{"formula": "Pt₄CoY₂Ge₃", "sg": "P4̄m2", "xc": "r2SCAN meta-GGA", "D(EF) [per eV per atom]": 0.53}
{"formula": "Fe₄CaP₁₂", "sg": "Im3̄", "xc": "r2SCAN meta-GGA", "real dielectric function ε1(633 nm)": 19, "optical dielectric constant (imaginary part, 633 nm)": 4.7}
{"formula": "InAu₄Ca", "sg": "Cmcm", "xc": "r2SCAN meta-GGA", "heat of formation [eV per atom]": -0.48}
{"formula": "Ru₅NbY₂B₂", "sg": "P4/mbm", "xc": "r2SCAN meta-GGA", "bare plasma frequency ωpl [eV]": 3.67, "square root of the mean-square Fermi velocity [×10⁵ m/s]": 3.57, "λ × ρ0 [×10⁻¹⁶ Ω m²]": 14.8, "minimum unscreened plasma frequency [eV]": 2.90, "highest plasma frequency ωp in any direction [eV]": 4.86, "ρλ along the most favorable axis [×10⁻¹⁶ Ω m²]": 9.42}
{"formula": "PtHgRb₂Br₆", "sg": "Fm3̄m", "xc": "r²SCAN+rVV10", "imaginary part of the interband dielectric function at 0.5 eV": 41, "imaginary part of the interband dielectric function at 0.75 eV": 24, "imaginary part of the interband dielectric function at 1 eV": 18, "imaginary part of the interband dielectric function at 1.25 eV": 16, "imaginary part of the interband dielectric function at 1.5 eV": 10, "imaginary part of the interband dielectric function at 2 eV": 1.9}
{"formula": "ScCoCa₂O₆", "sg": "P2₁/c", "xc": "r²SCAN+U", "average spin moment ms per Co site including the moments it induces [μ_B]": 2}
{"formula": "ZnCo₂Sc₂", "sg": "C2/c", "xc": "r2SCAN meta-GGA", "relative change in magnetic moment per unit volumetric strain, (dM/M)/(dV/V)": 4.01, "modulus of hydrostatic compression [GPa]": 100}
{"formula": "NiY₂F₈", "sg": "C2/m", "xc": "r²SCAN+U", "stiffness coefficient c11 [GPa]": 208, "stiffness coefficient c12 [GPa]": 31.3, "stiffness coefficient c13 [GPa]": 83.0, "stiffness coefficient c22 [GPa]": 217, "stiffness coefficient c23 [GPa]": 60.6, "stiffness coefficient c33 [GPa]": 120}